Within rSCAN, Sr$_{4}$As$_{2}$ClBr in P-1 (remark: doubtful: it includes the strain energy of another functional's geometry) is found to have a total energy minus that of the P2/m configuration in which 46% of pairs are unlike of 32.34 meV per atom.